First-principles data

- Mn5Fe5Si6 (space group Amm2): r²SCAN equilibrium crystal shape (ECS) elongation 1.02, flatness of the Wulff construction 1.09, average surface energy γ<sub>avg</sub> of the Wulff particle 1.99 J/m^2, formation energy of a 5-nanometer particle -0.155 eV per atom, sphericity of the Wulff shape 0.97
- O<sub>2</sub>Ti-II: r²SCAN equilibrium crystal shape (ECS) elongation 1.07, flatness of the Wulff construction 1.09, dominant facet family's share of the equilibrium crystal shape (ECS) area 54 %, average surface energy γ<sub>avg</sub> of the Wulff particle 1.09 J/m^2, formation energy of a 5-nanometer particle -3.230 eV per atom, sphericity of the Wulff shape 0.94; vs lab value: O2Ti (rutile, P42/mnm): mean surface energy = 2.2 J/m² (anhydrous surface)
- Hf<sub>3</sub>N<sub>5</sub>RbTi (space group P3m1): r²SCAN equilibrium crystal shape (ECS) elongation 1, dominant facet family's share of the equilibrium crystal shape (ECS) area 75 %, formation energy of a 5-nanometer particle -1.536 eV per atom, sphericity of the Wulff shape 0.52
- Se<sub>4</sub>Sn<sub>3</sub> (space group R-3m): r2SCAN+rVV10 equilibrium crystal shape (ECS) elongation 1, flatness of the Wulff construction 2.07, dominant facet family's share of the equilibrium crystal shape (ECS) area 39 %, average surface energy γ<sub>avg</sub> of the Wulff particle 0.27 J/m^2, formation energy of a 5-nanometer particle -0.361 eV per atom, sphericity of the Wulff shape 0.85
- CuO<sub>4</sub>Os (space group P2/c): r²SCAN equilibrium crystal shape (ECS) elongation 1.54, flatness of the Wulff construction 1.07, dominant facet family's share of the equilibrium crystal shape (ECS) area 28 %, average surface energy γ<sub>avg</sub> of the Wulff particle 0.56 J/m^2, formation energy of a 5-nanometer particle -0.916 eV per atom
- Bi<sub>4</sub>CsHf<sub>2</sub>NaTa<sub>32</sub> (space group P4mm): r2SCAN+rVV10 equilibrium crystal shape (ECS) elongation 1, flatness of the Wulff construction 11.74, dominant facet family's share of the equilibrium crystal shape (ECS) area 87 %, average surface energy γ<sub>avg</sub> of the Wulff particle 0.42 J/m^2, sphericity of the Wulff shape 0.40
- Cs2HgSnSe4 (space group P42/mcm): r2SCAN+rVV10 (remark: with most of the surface rearranged) equilibrium crystal shape (ECS) elongation 1.46, flatness of the Wulff construction 1, average surface energy γ<sub>avg</sub> of the Wulff particle 0.30 J/m^2, formation energy of a 5-nanometer particle -0.803 eV per atom, sphericity of the Wulff shape 0.91
- Mg3IrO6 (space group R-3): r²SCAN equilibrium crystal shape (ECS) elongation 1, flatness of the Wulff construction 1.02, average surface energy γ<sub>avg</sub> of the Wulff particle 1.25 J/m^2, formation energy of a 5-nanometer particle -1.957 eV per atom